- zincblende GaN (space group F-43m, No. 216), +0.75% biaxial strain in the (001) plane: GW (G0W0@PBE) theoretical direct band gap 2.513 eV [experiment: unstrained GaN (sphalerite, F-43m): band gap = 3.27 eV]